Formula	Space group	System	Functional	Remark	Result
CHF₃ precursor or reactant on an unpassivated β-Si₃N₄(0001) surface	-	0.67 intact molecules per nm²	r2SCAN+rVV10	the surface is metastable, as it has a lower form; at best metastable, as a reacted form is lower in r2SCAN+rVV10	shortest bond from adsorbate F to surface Si 1.80 angstrom; largest adsorption-induced change in C-F bond length 0.230 angstrom; largest adsorption-induced change in C-H bond length -0.005 angstrom
gaseous SnCl4(OH2)	-	name: aquatetrachlorotin	ωB97X-D3(BJ)	-	widest angle at tin between Sn–Cl and Sn–O bonds 177 degrees
amorphous indium-zinc oxide (5:1 In:Zn)	-	O atom (bonded to 2 In and 1 Zn; to 3 In and 1 Zn without the defect; 3.12 Å from the defect) at an O vacancy holding one H (charge +1; as H on metal; the missing O was bonded to 1 In and 2 Zn; nearest metals In at 1.8 Å, Zn at 2.1 Å, Zn at 2.7 Å, In at 3.6 Å and In at 3.6 Å)	r²SCAN	not checked against measurements; a learned potential made the glass; without the cell's charged background, about 0.2 eV higher per unit of positive charge; with the core hole its sign may differ	O 1s BE shift (initial state only) vs. mean O BE of the defect-free film -0.21 eV; initial-state O 1s core-level binding energy shift relative to the same atom in the defect-free structure -0.39 eV
F⁻ production by DEA to gas-phase AlFI₂ with AlI₂ as the neutral fragment	-	-	r2SCAN-D4//ωB97X-D3(BJ)	not checked against measurements	thermochemical threshold E_th(0 K) 3.02 eV
gaseous SiF3(dmp)	-	dmp: 3-dimethylaminopropyl	PBE0-D3(BJ)	-	electric dipole moment 5.47 D; HOMO level -7.84 eV; calculated E_gap (HOMO-LUMO) 7.45 eV; E_ZPE 471.7 kJ mol⁻¹; S°(298 K) 431 J/(mol K); harmonic wavenumber of the most intense infrared absorption 796 1/cm
am-Ga₂O₃	-	Ga atom (bonded to 5 O; to 4 O without the defect; 3.09 Å from the defect) at an O vacancy (charge +2; the missing O was bonded to 3 Ga; nearest metals Ga at 1.9 Å, Ga at 2.1 Å, Ga at 2.3 Å, Ga at 3.0 Å and Ga at 3.1 Å)	r²SCAN	not checked against measurements; a learned potential made the glass; includes a lasting rearrangement of the glass; without the cell's charged background, about 0.2 eV higher per unit of positive charge; with the core hole its sign may differ	Ga 1s BE shift (initial state only) vs. mean Ga BE of the defect-free film 0.14 eV; initial-state Ga 1s core-level binding energy shift relative to the same atom in the defect-free structure -0.10 eV
polar orthorhombic (Pca21) Hf0.5Zr0.5O2 with Gd on 12.5% of the cation sites and compensating vacancies on 3.12% of the O sites	-	(001) film at -2% biaxial strain, one quasi-random Hf14Zr14Gd4O62 cell, single domain, axis 1 the long one and 3 along the polarization as counted from fluorite	r²SCAN	not checked against measurements	out-of-plane d33,f of a substrate-clamped film -0.58 pm/V
SiC	P63mc	recoiling C atom, 4H polytype, on one of the polytype's inequivalent sites, bonded to 4 Si, 192-atom cell at 0 K, kicked about 3° off [11-20], 36° from pointing at a bonded neighbour, on a line that passes 0.2 Å from the C atom 3.1 Å ahead	r2SCAN molecular dynamics	-	maximum displacement of the primary knock-on atom after a recoil of 11.9 eV 1.31 angstrom; maximum displacement of the primary knock-on atom after a recoil of 14.3 eV 1.53 angstrom; maximum displacement of the primary knock-on atom after a recoil of 17.2 eV 1.87 angstrom; maximum displacement of the primary knock-on atom after a recoil of 18.8 eV 2.26 angstrom; maximum displacement of the primary knock-on atom after a recoil of 20.6 eV 2.94 angstrom
reaction Ir(MeCp)* → Ir* + (MeCp)* on Ir(111)	-	-	harmonic transition-state theory on RPBE//rev-vdW-DF2	DFT didn't follow the whole path	log10 of the forward rate constant in s⁻¹ at 200 °C -10.2; log10 of the forward rate constant in s⁻¹ at 300 °C -6.6; log10 of the forward rate constant in s⁻¹ at 400 °C -4.0; log10 of the reverse rate constant in s⁻¹ at 300 °C, per site at unit coverages 7.7
gas-phase reaction InEt → In + Et	-	-	PBE0-D3(BJ)	-	In-C internuclear distance to the outgoing ligand in the undissociated reactant 2.249 angstrom; Σ(Wiberg-Mayer bond orders) to the leaving ligand 0.85; relaxed force constant of the bond that breaks 137 N/m; net Bader charge on the leaving group in the reactant -0.50 e; electronic bond dissociation energy without fragment relaxation 240 kJ mol⁻¹
amorphous In-Ga-Zn oxide (In:Ga:Zn = 10:1:1)	-	In atom (bonded to 5 O; 3.65 Å from the defect) at an O vacancy (charge 0; the missing O was bonded to 3 In; nearest metals In at 1.8 Å, In at 2.3 Å, In at 2.3 Å, In at 3.1 Å and In at 3.6 Å)	r²SCAN	not checked against measurements; a learned potential made the glass; it may ionize in a larger cell; with the core hole its sign may differ	In 1s BE shift (initial state only) vs. mean In BE of the defect-free film -0.03 eV; initial-state In 1s core-level binding energy shift relative to the same atom in the defect-free structure 0.12 eV
Heusler InZrNi₂	-	DFT-r2SCAN optimised crystal structure	r2SCAN + Boltzmann transport with a constant mean free path	this method missed its lab check; the mean Hall coefficient's sign depends on the scattering that is assumed; the bands' parts of the mean Hall coefficient nearly cancel, so unequal scattering could change even its sign	ordinary low-field Hall coefficient R_H at 295 K (negative for electrons) 0.002 ×10⁻¹⁰ m³/C